Calculated properties

Formula  System  Method  Remark  Result
a-HfO2 with an OH site density of 6.7 sites/nm²  reaction Hf(NEtMe)4 → HfC12H32N4(H)* (in which the surface's O-H bond parts, with what it took from the surface in brackets; Hf(NEtMe)4 = tetrakis(ethylmethylamido)hafnium) at a full inhibitor layer of bis(dimethylamino)dimethylsilane (bound by SiMe2(NMe2)2 + H* → SiC4H12N* + C2H7N; 1.7 per nm²), less one molecule per cell,, lateral cell area 1.19 nm², under 10 Pa of gas  transition-state theory on ωB97M-V//r²SCAN+rVV10  not checked against measurements; a product has no bond to the surface, and might desorb; crowded by its periodic images; one patch of a glass that a learned potential made; the product can fall back, so it assumes a further step that takes 1 s; with estimated vibrations  log₁₀ of the net reaction rate per surface site (s⁻¹) at 150 °C, side reactions ignored -2.3; log₁₀ of the net reaction rate per surface site (s⁻¹) at 250 °C, side reactions ignored -3.9; log₁₀ of the net reaction rate per surface site (s⁻¹) at 350 °C, side reactions ignored -6.2
W (110), bare  reaction Mo(NtBu)2(NMe2)2 → Mo(NtBu)2(NMe2)* + NMe2* (Mo(NtBu)2(NMe2)2 = bis(tert-butylimido)bis(dimethylamido)molybdenum) at a full inhibitor layer of aniline (bound by aniline → C6H6N* + ½ H2; 2.7 per nm²), lateral cell area 1.48 nm², under 10 Pa of gas  transition-state theory on rev-vdW-DF2//r²SCAN+rVV10  not checked against measurements; with estimated vibrations  log k (base 10, k in s⁻¹) for the surface reaction from the adsorbed state at 250 °C -14.1
methylated amorphous SiO2 as a model for SiOCH, with 2.8 Si–CH3 nm⁻² and 1.4 OH nm⁻²  bis(acetylacetonato)dicarbonylruthenium adsorbed on a full inhibitor layer of acetic acid (bound by AcOH + OH* → C2H3O2* + H2O; 0.7 per nm²), lateral cell area 1.45 nm², under 10 Pa of gas  transition-state theory on ωB97M-V//r²SCAN+rVV10  not checked against measurements; crowded by its periodic images; one patch of a glass that a learned potential made; the slab may have a lower form; with estimated vibrations  log10 of the fractional coverage of physisorbed or chemisorbed intact molecules in equilibrium with the gas at 250 °C, not counting reactions -5.7
bare Ru(0001)  reaction [C3H4F3S]* + Ru(EtCp)2 → EtCp* + [C3H4F3S]Ru(EtCp) (Ru(EtCp)2 = bis(ethylcyclopentadienyl)ruthenium) at a full inhibitor layer of CF3C2H4SH (bound by CF3C2H4SH → C3H4SF3* + ½ H2; 5.7 per nm²), 1.57 nm² cell, gas at 10 Pa  transition-state theory on r²SCAN+rVV10  not checked against measurements; an inhibitor lifts off the surface, over an unknown barrier; from a constrained structure, not a true saddle; includes a rearrangement of the surface; its electronic state is in doubt; the final products' energy is unknown; the top may be a constrained point on the way into the layer; with estimated vibrations  log₁₀ of the net reaction rate per surface site (s⁻¹) at 150 °C, side reactions ignored -77.6; log₁₀ of the net reaction rate per surface site (s⁻¹) at 250 °C, side reactions ignored -63.1; log₁₀ of the net reaction rate per surface site (s⁻¹) at 350 °C, side reactions ignored -53.2
clean (100)-oriented TiN surface  reaction [C4H9S]* + GaMe3 → Me* + [C4H9S]GaMe2 (GaMe3 = trimethylgallium) at a full inhibitor layer of butanethiol (bound by BuSH → C4H9S* + ½ H2; 5.6 per nm²), lateral cell area 1.78 nm², under 10 Pa of gas  transition-state theory on r²SCAN+rVV10  not checked against measurements; from a constrained structure, not a true saddle; in the adsorbed product the ligand only bridges to the surface; its electronic state is in doubt; the products lie above the transition state; the reference layer relaxed to a lower form; the separated products may be too high; the top may be a constrained point on the way into the layer; with estimated vibrations  log₁₀ of the net reaction rate per surface site (s⁻¹) at 150 °C, side reactions ignored -21.8; log₁₀ of the net reaction rate per surface site (s⁻¹) at 250 °C, side reactions ignored -16.8; log₁₀ of the net reaction rate per surface site (s⁻¹) at 350 °C, side reactions ignored -14.1